## NbNi2Si2 (I4/mmm)
DFT-PBEsol results
lowest zone-center optical phonon frequency (negative if imaginary): 161.2 cm-1

## HgMg$_{2}$Te$_{3}$ (Imm2)
DFT-PBEsol results
lowest zone-center optical phonon frequency (negative if imaginary): 30.01 cm-1

## orthopyroxene magnesium metagermanate, -2.25% isotropic strain within the (001) plane
DFT-PBEsol results
lowest zone-center optical phonon frequency (negative if imaginary): 54.66 cm-1

## TiBi$_{2}$RuO$_{6}$ (R3)
MACE-MPA-0 (machine-learned potential) results
lowest zone-center optical phonon frequency (negative if imaginary): 36.37 cm-1

## Sc2HfPd (P4/mmm)
DFT-PBEsol results
lowest zone-center optical phonon frequency (negative if imaginary): 103.5 cm-1

## PdNiSi$_{2}$ (P4mm)
SevenNet-l3i5 (machine-learned potential) results
remark: doubtful: it relaxed to a cell whose proportions differ from the given one's by over 8%
lowest zone-center optical phonon frequency (negative if imaginary): 150.1 cm-1

## Ba3Bi2 (R-3c)
MACE-MPA-0 (machine-learned potential) results
lowest zone-center optical phonon frequency (negative if imaginary): 33.99 cm-1

## Fr$_{4}$CdP$_{2}$ (R$\bar{3}$m)
DFT-PBEsol results
lowest zone-center optical phonon frequency (negative if imaginary): 25.52 cm-1

## Fe$_{2}$Ir$_{4}$Ni$_{3}$ (C2/m)
PET-OMat-S (machine-learned potential) results
remark: not the ground state
lowest zone-center optical phonon frequency (negative if imaginary): 89.91 cm-1

## Cu$_{3}$S$_{2}$Se (R3m)
DFT-PBEsol results
lowest zone-center optical phonon frequency (negative if imaginary): 55.47 cm-1

## Ca$_{3}$CuN$_{2}$O (P4/mmm)
DFT-HSE06 results
lowest zone-center optical phonon frequency (negative if imaginary): 136.0 cm-1

## NbAg$_{2}$ (P6/mmm)
DFT-PBEsol results
lowest zone-center optical phonon frequency (negative if imaginary): 61.17 cm-1

## CrNiCo4Al2 (R-3m)
DFT-PBEsol results
lowest zone-center optical phonon frequency (negative if imaginary): 142.3 cm-1

## C8H12N4 (P-1)
PET-OMAD-S+D3(BJ) (machine-learned potential) results
lowest zone-center optical phonon frequency (negative if imaginary): 42.98 cm-1

## AgNaIn$_{2}$S$_{4}$ (I$\bar{4}$2m)
PET-OMat-S (machine-learned potential) results
lowest zone-center optical phonon frequency (negative if imaginary): 45.12 cm-1

## RuCo$_{4}$Al$_{5}$ (P4/mmm)
DFT-HSE06 results
lowest zone-center optical phonon frequency (negative if imaginary): 103.1 cm-1

## SrHSeBr (P6$_{3}$mc)
AM05 results
lowest zone-center optical phonon frequency (negative if imaginary): 38.19 cm-1

## Co$_{4}$N$_{3}$ (I4/mmm)
SevenNet-l3i5 (machine-learned potential) results
lowest zone-center optical phonon frequency (negative if imaginary): -205.2 cm-1

## Ti$_{4}$Mg$_{3}$ (I4/mmm)
MACE-MPA-0 (machine-learned potential) results
lowest zone-center optical phonon frequency (negative if imaginary): 64.71 cm-1

## Ti$_{6}$W$_{5}$Co (Immm)
SevenNet-l3i5 (machine-learned potential) results
lowest zone-center optical phonon frequency (negative if imaginary): 75.00 cm-1

## FeRh$_{3}$Al$_{2}$ (P4/mmm)
DFT-PBEsol results
lowest zone-center optical phonon frequency (negative if imaginary): 118.6 cm-1

## ordered Mg$_{0.5}$Cd$_{0.5}$S$_{0.75}$Se$_{0.25}$ (R3m)
PET-OMat-S (machine-learned potential) results
lowest zone-center optical phonon frequency (negative if imaginary): 32.00 cm-1

## C$_{5}$H$_{7}$N$_{3}$O$_{3}$ (P2$_{1}$/c), at a pressure of 6 GPa
r²SCAN+D3(BJ) results
lowest zone-center optical phonon frequency (negative if imaginary): 50.05 cm-1

## ordered CdS$_{0.5}$Se$_{0.25}$Te$_{0.25}$ (P3m1), under uniaxial strain of -1% in the [0001] direction
Stillinger-Weber (force field) results
lowest zone-center optical phonon frequency (negative if imaginary): 48.01 cm-1

## Ru$_{7}$In$_{3}$ (C2/m)
PET-OMAD-S (machine-learned potential) results
lowest zone-center optical phonon frequency (negative if imaginary): -83.93 cm-1

## CoCu$_{3}$Al$_{3}$ (R3m)
PET-OMat-S (machine-learned potential) results
lowest zone-center optical phonon frequency (negative if imaginary): 56.42 cm-1

## BeMg$_{3}$Se$_{2}$Te$_{2}$ (Pmm2)
DFT-PBEsol results
lowest zone-center optical phonon frequency (negative if imaginary): 36.34 cm-1
average ε$_{∞}$: 5.694
static refractive index n(0) averaged over directions: 2.386

## BeSnPBi (Cc)
PET-OMAD-S (machine-learned potential) results
lowest zone-center optical phonon frequency (negative if imaginary): 52.37 cm-1

## C$_{2}$H$_{5}$N$_{7}$O$_{4}$ (P2$_{1}$/c), at a pressure of 1 GPa
CHGNet 0.3.0+D3(BJ) (machine-learned potential) results
remark: doubtful: it relaxed to a cell whose proportions differ from the given one's by over 8%
lowest zone-center optical phonon frequency (negative if imaginary): 22.59 cm-1

## ordered Cd$_{0.125}$Zn$_{0.875}$ (Fm$\bar{3}$m)
DFT-PBEsol results
lowest zone-center optical phonon frequency (negative if imaginary): 65.34 cm-1

## ordered InSb$_{0.6}$As$_{0.4}$ (C2)
PET-OMat-S (machine-learned potential) results
lowest zone-center optical phonon frequency (negative if imaginary): 48.20 cm-1

## ScCuTe$_{2}$ (R$\bar{3}$m)
DFT-PBEsol results
lowest zone-center optical phonon frequency (negative if imaginary): 22.74 cm-1